ordered Sb2Te0.25S2.75, atomically thin sheet by LDA => mixing enthalpy ΔH_mix with respect to Sb2Te3 and Sb2S3 in the same 2D structure 18.09 meV/atom
Sb2Te2S, atomically thin sheet by LDA => mixing enthalpy ΔH_mix with respect to Sb2Te3 and Sb2S3 in the same 2D structure 25.98 meV/atom